First-principles data

r2SCAN predicts that YCo6Si6 in P6/mmm has a states at the Fermi level per eV per atom of its element (Y 4d) of 0.24, a states at the Fermi level per eV per atom of its element (Co 3d) of 0.42 and a states at the Fermi level per eV per atom of its element (Si 3p) of 0.12.
r2SCAN gives Na4AuSn in Fmmm a states at the Fermi level per eV per atom of its element (Au 5d) of 0.043, a states at the Fermi level per eV per atom of its element (Sn 5s) of 0.054 and a states at the Fermi level per eV per atom of its element (Sn 5p) of 1.14.
r2SCAN gives Mg3MnAu12 in P4/mmm a states at the Fermi level per eV per atom of its element (Mn 3d) of 0.28 and a states at the Fermi level per eV per atom of its element (Au 5d) of 0.085.
r2SCAN gives Ba2Au3Al4Si in P-4m2 a states at the Fermi level per eV per atom of its element (Ba 5d) of 0.68, a states at the Fermi level per eV per atom of its element (Au 5d) of 0.093, a states at the Fermi level per eV per atom of its element (Al 3p) of 0.53 and a states at the Fermi level per eV per atom of its element (Si 3p) of 0.39.